| Compound | Symmetry | Case | Functional | Result | measured |
|---|---|---|---|---|---|
| Ca2Ni6Cu3Ag | Imm2 | +0.75% uniaxial strain along [001] | MACE-MPA-0 (machine-learned potential) | strain energy Es 0.321 meV/atom; σ (uniaxial, tension positive) 0.918 GPa | - |
| MnN2Se2 | P-3m1 | - | PBEsol+SOC | density of states within about 0.2 eV of the Fermi energy 0.223 states/eV per atom; largest local magnetic moment (spin contribution) 2.961 Bohr magnetons; magnitude of the largest atomic orbital magnetic moment 0.032 Bohr magnetons | - |
| SnZnSe3 | R-3 | - | PBEsol | mass per unit volume 5.711 g/cc; mean NN distance 2.450 Å; lattice constant a 6.660 Å; c 19.12 Å; mean Se-site bond distance (CN = 4) 2.864 Å | - |
| SnTl2GeP4 | Fmm2 | - | r2SCAN | atomic volume 25.1 Å3/atom | - |
| neptunium | P4/nmm | - | HSE06 | min. optical phonon freq. at Γ (imag. as negative) 83.93 cm^-1 | - |
| PbSnSeTe | Pmm2 | -1.2% biaxial strain in the (001) plane | r2SCAN | lattice constant a 4.360 Å; unit-cell parameter b 6.247 Å; c 9.073 Å; mass per unit volume 7.156 g/cc; mean NN distance 3.005 Å; minimum first-shell coordination distance d_min of Pb 3.004 Å | - |
| Cu4AgIr3 | Cm | biaxially strained by +0.5% in the (001) plane | r2SCAN | lattice constant a 18.34 Å; unit-cell parameter b 2.701 Å; c 4.504 Å; mass per unit volume 14.42 g/cc; mean NN distance 2.603 Å; minimum first-shell coordination distance d_min of Cu 2.596 Å | - |
| L12 Pd3Fe | Pm-3m | at p = 7.5 GPa | WC | calculated bandgap 0.00 eV | Pd3Fe (Pm-3m) at ambient pressure: band gap 0 eV (a metal, no gap) |